Calculated properties

CoCu5 [P2/m]
functional: DFT-PBEsol
enthalpy of formation: 0.08 eV atom⁻¹

GaAlCuLiSe4 [Ama2, orthorhombic]
functional: PET-OMAD-S (machine-learned potential)
enthalpy of formation: -0.73 eV atom⁻¹

RuNi2Si4 [R-3m]
functional: DFT (LDA)
enthalpy of formation: -0.42 eV atom⁻¹

RhAuCs2F6 [Fm-3m, cubic]
functional: DFT-r2SCAN
enthalpy of formation: -2.09 eV atom⁻¹

AgTa4 [I4/m, tetragonal]
functional: rev-vdW-DF2
remark: doubtful: it includes the strain energy of another functional's geometry
enthalpy of formation: 0.20 eV atom⁻¹

Sn2HfSiO8 [Pmmn, orthorhombic]
functional: SevenNet-0 (machine-learned potential)
enthalpy of formation: -2.31 eV atom⁻¹

RhLi2Cs2O4 [Immm, orthorhombic]
functional: DFT-r2SCAN
remark: doubtful: it includes the strain energy of another functional's geometry
enthalpy of formation: -1.47 eV atom⁻¹

Zn2CuBa [R3m, rhombohedral]
functional: MS1
enthalpy of formation: -0.18 eV atom⁻¹

Pd2Ni2Si [Cmmm, orthorhombic]
functional: DFT-r2SCAN
enthalpy of formation: -0.26 eV atom⁻¹

Cu2Ru [P-3m1, trigonal]
functional: BLYP
enthalpy of formation: 0.18 eV atom⁻¹

CdAg2GeS3Se [Cm, monoclinic]
functional: BLYP
remark: doubtful: it includes the strain energy of another functional's geometry
enthalpy of formation: -0.34 eV atom⁻¹

Nb4NaCs3O12 [Im-3m, cubic]
functional: DFT-HSE06
enthalpy of formation: -2.38 eV atom⁻¹

Ni8PtCo2 [C2/m, monoclinic]
functional: DFT-r2SCAN
enthalpy of formation: -0.04 eV atom⁻¹

In2MgSeSTe2 [Pc, monoclinic]
functional: MACE-MPA-0+D3(BJ) (machine-learned potential)
enthalpy of formation: -0.60 eV atom⁻¹

Ag2LiPt5 [I4/mmm, tetragonal]
functional: vdW-DF3-opt2
remark: doubtful: it includes the strain energy of another functional's geometry
enthalpy of formation: -0.18 eV atom⁻¹

Sc2SnTe4 [R-3m, rhombohedral]
functional: vdW-DF-cx
enthalpy of formation: -0.38 eV atom⁻¹

Hg3Cd3Sn2Se2Te6 [P1, triclinic]
functional: MACE-MPA-0 (machine-learned potential)
enthalpy of formation: -0.28 eV atom⁻¹

C4H7N3S2 [P21/c]
functional: rVV10
enthalpy of formation: -0.02 eV atom⁻¹

Pb4SSe2Te [I-42m]
functional: DFT-r2SCAN
enthalpy of formation: -0.39 eV atom⁻¹

WAu2 [P6/mmm]
functional: RPA@r2SCAN
remark: doubtful: it includes the strain energy of another functional's geometry
enthalpy of formation: 0.56 eV atom⁻¹

Zn3Pt2Er [P6/mmm, hexagonal]
functional: PET-OMat-S (machine-learned potential)
enthalpy of formation: -0.73 eV atom⁻¹

Sn2MgPb2S5 [R-3m, rhombohedral]
functional: DFT-PBEsol
enthalpy of formation: -0.66 eV atom⁻¹

AlIr3 [I4/mcm, tetragonal]
functional: DFT-r2SCAN
remark: doubtful: it includes the strain energy of another functional's geometry
enthalpy of formation: -0.42 eV atom⁻¹

Al5Ni4Pt [P4/m, tetragonal]
functional: PET-OMat-S (machine-learned potential)
enthalpy of formation: -0.71 eV atom⁻¹